compound, space group, method, remark, static dielectric constant
LuMoO4Br, P-1, DFT-r2SCAN, -, 10
Ba2SrUO6, R-3, DFT-r2SCAN, has imaginary modes, 21
BeGeAsP, Cc, DFT-r2SCAN, -, 12
Ag2ScInS4, I-4, DFT-r2SCAN, -, 9